Computed values

PBEsol predicts that Mg₂NaKAs₂ [P4mm] has a theoretical electronic band gap of 1.0 eV.